Computed values

Calculations on GaAgSSe [Pm, No. 6] with DFT-LDA yield an atomic volume of 18.5 Å3/atom.

With revTPSS, we obtain for Bi$_2$LiKO$_6$ [R32, No. 155] a theoretical lowest direct bandgap of 0.326 eV.